DFT results

Within r²SCAN, Ca$_{5}$LaN$_{4}$(100) (No. 12) (15.2 Å film) is found to have a computed band gap of 0.00 eV.